DFT results

Task: estimate the r2SCAN-L result for a gallium-on-aluminum substitution in ZrCuAl2 (P4/mmm, tetragonal) (1 in 16).
Answer: density of states within about 0.4 eV of the Fermi energy 0.399 states/eV per atom

Task: estimate the r2SCAN+rVV10 result for a neutral silicon-on-iron antisite in Fe2Co5Si (Pbam, orthorhombic) (32-atom cell).
Answer: density of states within about 0.4 eV of the Fermi energy 0.585 states/eV per atom, degree of spin polarisation around EF -38.15 %, net spin magnetisation per cell 47.87 μ_B and maximum spin magnetic moment on a single atom 3.023 μ_B

Task: estimate the HSEsol result for ZrTiSi4 (P-1, triclinic).
Answer: density of states within about 0.4 eV of the Fermi energy 0.206 states/eV per atom

Task: estimate the DFT-r2SCAN result for Pd4SiP (I41/amd).
Answer: density of states within about 0.4 eV of the Fermi energy 0.547 states/eV per atom

Task: estimate the rev-vdW-DF2 result for a neutral tin-on-selenium antisite (site 3 of 8) in TiSn2PtSe8 (P1, triclinic) (24-atom cell).
Answer: density of states within about 0.4 eV of the Fermi energy 0.304 states/eV per atom

Q: What does vdW-DF-C09 give for a neutral aluminum vacancy defect (9-fold site) in Ir2Cu3Al3 (P3m1, trigonal) (32-atom cell)?
A: The density of states within about 0.4 eV of the Fermi energy is 0.353 states/eV per atom.

Task: estimate the WC result for La4YCu5 (P4/mmm, tetragonal).
Answer: density of states within about 0.4 eV of the Fermi energy 1.014 states/eV per atom

Q: What does WC give for Ca substituting for Pd in PdAl2 (Fm-3m) (12.5% Ca)?
A: The density of states within about 0.4 eV of the Fermi energy is 0.341 states/eV per atom.

Task: estimate the vdW-DF-C09 result for a neutral tantalum-on-tellurium antisite (next to 3 Ta) in HfTaS2Te2 (P3m1, trigonal) (24-atom cell).
Answer: density of states within about 0.4 eV of the Fermi energy 0.420 states/eV per atom

Q: What does r2SCAN+rVV10 give for Al substituting for Ni in NiSi (Pmmn) (1 in 16)?
A: The density of states within about 0.4 eV of the Fermi energy is 0.332 states/eV per atom.

Q: What does DFT-PBEsol give for a neutral carbon vacancy defect in Nb3AlC (Cmcm, orthorhombic) (30-atom cell)?
A: The density of states within about 0.4 eV of the Fermi energy is 0.533 states/eV per atom.

Q: What does BEEF-vdW give for a hafnium-on-zirconium substitution (site 5 of 7) in Zr7TaC4N4 (Pm, monoclinic) (7.14% Hf)?
A: The density of states within about 0.4 eV of the Fermi energy is 0.318 states/eV per atom.